Computed values

Calculations on vacancy-ordered double perovskite Rb2TeCl6 in Fm-3m with r2SCAN+rVV10 yield a net magnetic moment μ of 0.00 Bohr magnetons per atom.